We ran ωB97M-V/SMD//B3LYP-D4 on the second transition state in the aqueous cleavage of the In-O bond of [In(OH)3-OSi(OH)3]⁻ (a cluster model of a silicate of In) by HF (3 further explicit waters, etchant at 1 mol/L, a path on which the metal first binds the new group; at this point: 2 H transfers) and found that its Wiberg bond index of the In–O bond to the leaving group is 0.30, its IAO atomic charge at the In centre is 1.59 e and its intrinsic atomic orbital (IAO) charge of the departing oxygen is -1.01 e.

We ran ωB97M-V/SMD//B3LYP-D4 on the intermediate in the aqueous cleavage of the In-O bond of InF2(H2O)-OIn(OH)2(H2O) (a cluster model of In2O3) by F⁻ (3 further explicit waters, etchant at 1 mol/L, a path on which the metal first binds the new group; at this point: with the bond whole and a new group other than water on the metal) and found that its Wiberg bond index of the In–O bond to the leaving group is 0.36, its IAO atomic charge at the In centre is 1.62 e and its intrinsic atomic orbital (IAO) charge of the departing oxygen is -0.91 e.

We ran ωB97M-V/SMD//B3LYP-D4 on TS1 for In–O cleavage by H₂SO₄ in the In₂O₃ cluster model In(OH)₂(H₂O)-OIn(OH)₂(H₂O) in aqueous solution (3 further explicit waters, etchant at 1 mol/L, its parts already together, a path on which the metal first binds the new group; at this point: In-O forms) and found that its Wiberg bond index of the In–O bond to the leaving group is 0.41, its IAO atomic charge at the In centre is 1.63 e, its intrinsic atomic orbital (IAO) charge of the departing oxygen is -0.91 e and its WBI of the forming In–O bond is 0.07.

We ran ωB97M-V/SMD//B3LYP-D4 on the second transition state in the aqueous cleavage of the In-O bond of In(OH)2(H2O)-OSn(OH)3 (a cluster model of an oxide of In, Ga, Zn or Sn, such as IGZO or ITO) by HF2⁻ (3 further explicit waters, etchant at 1 mol/L, a path on which the metal first binds the new group; at this point: In-F forms) and found that its Wiberg bond index of the In–O bond to the leaving group is 0.39, its IAO atomic charge at the In centre is 1.61 e, its intrinsic atomic orbital (IAO) charge of the departing oxygen is -0.89 e and its WBI of the forming In–F bond is 0.10.

When the first intermediate in the aqueous cleavage of the In-O bond of In(OH)2(H2O)-OSn(OH)3 (a cluster model of an oxide of In, Ga, Zn or Sn, such as IGZO or ITO) by H2O2 (keeping its O-O bond) (3 further explicit waters, etchant at 1 mol/L, a path on which the metal first binds the new group; at this point: with the bond whole and a new group other than water on the metal) is calculated with ωB97M-V/SMD//B3LYP-D4, the Wiberg bond index of the In–O bond to the leaving group is 0.35, the IAO atomic charge at the In centre is 1.58 e and the intrinsic atomic orbital (IAO) charge of the departing oxygen is -0.87 e.

When the first intermediate in the aqueous cleavage of the In-O bond of [In(OH)3-OSi(OH)3]⁻ (a cluster model of a silicate of In) by F⁻ (3 further explicit waters, etchant at 1 mol/L, a path on which the metal first binds the new group; at this point: with the bond whole and a new group other than water on the metal) is calculated with ωB97M-V/SMD//B3LYP-D4 (remark: continuum solvation is poor at so high a charge), the Wiberg bond index of the In–O bond to the leaving group is 0.41, the IAO atomic charge at the In centre is 1.55 e, the intrinsic atomic orbital (IAO) charge of the departing oxygen is -1.07 e and the In-F Wiberg bond order (new bond) is 0.34.

When the first transition state in the aqueous cleavage of the In-O bond of In(OH)2(H2O)-OIn(OH)2(H2O) (a cluster model of In2O3) by acetic acid (3 further explicit waters, etchant at 1 mol/L, a path on which the metal first binds the new group; at this point: In-O forms) is calculated with ωB97M-V/SMD//B3LYP-D4, the Wiberg bond index of the In–O bond to the leaving group is 0.38, the IAO atomic charge at the In centre is 1.59 e, the intrinsic atomic orbital (IAO) charge of the departing oxygen is -0.88 e and the WBI of the forming In–O bond is 0.11.

We ran ωB97M-V/SMD//B3LYP-D4 on In(OH)₂(H₂O)–OIn(OH)₂(H₂O) in an aqueous environment (before any attack on the bond shown by the dash, its lowest tautomer has a proton moved) and found that its Wiberg bond index of the In–O bond to the leaving group is 0.38, its IAO atomic charge at the In centre is 1.66 e, its intrinsic atomic orbital (IAO) charge of the departing oxygen is -0.91 e, its highest occupied molecular orbital (HOMO) energy is -10.600 eV and its E_LUMO (possibly a diffuse state) is -0.136 eV.

When the intermediate in the aqueous cleavage of the In-O bond of In(OH)2(H2O)-OIn(OH)2(H2O) (a cluster model of In2O3) by Cl⁻ (3 further explicit waters, etchant at 1 mol/L, a path on which the metal first binds the new group; at this point: with the bond whole and a new group other than water on the metal) is calculated with ωB97M-V/SMD//B3LYP-D4, the Wiberg bond index of the In–O bond to the leaving group is 0.40, the IAO atomic charge at the In centre is 1.46 e, the intrinsic atomic orbital (IAO) charge of the departing oxygen is -0.92 e and the In-Cl Wiberg bond order (new bond) is 0.61.

When the second transition state in the aqueous cleavage of the In-O bond of [In(OH)3-OSi(OH)3]⁻ (a cluster model of a silicate of In) by HCl (3 further explicit waters, etchant at 1 mol/L, its parts already together, a path on which the metal first binds the new group; at this point: 2 H transfers) is calculated with ωB97M-V/SMD//B3LYP-D4, the Wiberg bond index of the In–O bond to the leaving group is 0.35, the IAO atomic charge at the In centre is 1.45 e and the intrinsic atomic orbital (IAO) charge of the departing oxygen is -1.05 e.